At the DFT (PBEsol) level, LaYO3 (lanthanum yttrium oxide) in P-3m1, #164 (+1% biaxial strain in the (10-10) plane) shows a strain energy per atom of 0.948 meV per atom and a direction-averaged in-plane stress σip (positive for tension) of 1.033 GPa.

At the DFT (PBE) level, cubic perovskite BZO (+1% biaxial strain in the (111) plane) shows a strain energy per atom of 2.419 meV per atom and a direction-averaged in-plane stress σip (positive for tension) of 2.804 GPa.

At the DFT (PBE) level, Na2LiCo3O6 in C2/m, #12 (-1.5% biaxial strain in the (001) plane) shows a strain energy per atom of 3.558 meV per atom and a direction-averaged in-plane stress σip (positive for tension) of -3.955 GPa.

According to PBEsol+D3(BJ), Al2NP in P3m1, #156 (+1% biaxial strain in the (0001) plane) has a strain energy per atom of 1.850 meV per atom and a direction-averaged in-plane stress σip (positive for tension) of 1.950 GPa.